Calculated properties

Compound & Symmetry & System & Method & Result \\
\hline
Ti5MoZn4 & P4/mmm & (110) surface, 8.9 Å film & r²SCAN & mean density of states in a window of roughly ±0.2 eV centred on E$_F$ 1.063 states/eV per atom \\
orthorhombic Ba$_3$Ga$_2$Ge$_2$ & Immm & (010) surface plane, 7.5 Å film & HSE06 & mean density of states in a window of roughly ±0.2 eV centred on E$_F$ 0.475 states/eV per atom \\
monoclinic Sc$_4$CN & C2/m & (010) surface plane, 8.1 Å film & PBEsol & mean density of states in a window of roughly ±0.2 eV centred on E$_F$ 0.938 states/eV per atom \\
SrZn3 & Pmmn & (100) surface, 10.7 Å film & r²SCAN & mean density of states in a window of roughly ±0.2 eV centred on E$_F$ 0.472 states/eV per atom \\
tetragonal Fe$_5$Co$_4$Ni & P4/m & (101) surface plane, 10.3 Å film & HSEsol & mean density of states in a window of roughly ±0.2 eV centred on E$_F$ 0.214 states/eV per atom; electron spin polarization in an energy window around E$_F$ 12.15 %; largest single-site spin moment (m$_{max}$) 3.386 μB \\
orthorhombic SrZn & Pnma & (001) surface plane, 9.3 Å film & r²SCAN & mean density of states in a window of roughly ±0.2 eV centred on E$_F$ 0.837 states/eV per atom \\
orthorhombic Ta$_2$NbW$_3$Mo$_6$ & Immm & (001) surface plane, 6.7 Å film & r²SCAN & mean density of states in a window of roughly ±0.2 eV centred on E$_F$ 0.992 states/eV per atom \\
tetragonal Hf$_2$ZrC$_3$ & I4/mmm & (110) surface plane, 4.6 Å film & vdW-DF3-opt2 & mean density of states in a window of roughly ±0.2 eV centred on E$_F$ 0.119 states/eV per atom \\